Calculated properties

[transition-state theory on optB88-vdW//r2SCAN+rVV10] methylated a-SiO2 representing SiOCH, with surface densities of 2.8 nm⁻² for Si-CH3 and 1.4 nm⁻² for OH, reaction O-H* + HfCp2Cl2 → O-Hf(C5H5)2Cl* + HCl (HfCp2Cl2 = dichlorobis(cyclopentadienyl)hafnium), surface cell area 1.45 nm², p = 10 Pa (remark: r2SCAN+rVV10 missed its lab check on sticking probabilities; one patch of a glass that a learned potential made; the slab may have a lower form): k_B T² d ln k/dT for the reaction from the adsorbed state at 250 °C = 0.59 eV, log10 of the rate constant from the adsorbed state in s⁻¹ at 250 °C = 6.1, log10 of the back-reaction rate constant in s⁻¹ at 250 °C = 7.7, log10 of the reactive sticking coefficient at 250 °C = -2.9